With HSE06, we obtain for F_O in low-density a-InGaZnO₄ (4.75 g/cm³) (O site originally coordinated by three In atoms at 2.11, 2.14 and 2.26 Å) (remark: a learned potential made the glass; not checked against measurements; one site in one model) a reaction energy of filling the O vacancy (negative if favourable) (from ½F2, charge 0 when empty and +1 when filled, Fermi level at the conduction band minimum) of -4.11 eV and a reaction energy of filling the O vacancy (negative if favourable) (from ½F2, charge +2 when empty and +1 when filled, Fermi level at the conduction band minimum) of -5.15 eV.